Simulation summary

We ran SevenNet-l3i5 (machine-learned potential) on Zr4C2NO (P-1) and found that its speed of sound (shear waves, polycrystal) is 3.982 km s⁻¹ and its Θ_D (elastic) is 567.1 K.
We ran hybrid DFT (HSE06) on Nb2O5 (Pmma) ((001) plane strained biaxially by +1%) and found that its calculated E_g (direct) is 3.325 eV. Experimentally, unstrained Nb2O5 (orthorhombic, Pbam) has a band gap of 3.5 eV.
We ran vdW-DF2 on SrSc2S3O (Cmc21) ((001) plane strained biaxially by +2.25%) and found that its atomic volume is 21.3 Å^3/atom.
We ran DFT-PBEsol on BaSrMn4O6 (C2/m) and found that its magnetic moment is 1.46 μB per atom.
We ran optB88-vdW on V2Ni3Pd3 (Fmmm) (at the lattice parameters of V2Pd3Au3) and found that its magnetic moment is 0.32 μB per atom.
When Na3OsS4 (I4/mmm) is calculated with DFT (LDA), the N(E) within ~0.2 eV of E_F is 0.627 states/eV per atom.
We ran DFT (r2SCAN) on Pb3SnCd2Te6 (P-3m1) (P-3m1 order with 17% unlike pairs) and found that its atomic volume is 32.1 Å^3/atom.
When C7H7NO3S (P-1) (at 2 GPa) is calculated with rVV10, the lowest optical phonon frequency at Γ (imaginary shown as negative) is 55.28 cm⁻¹.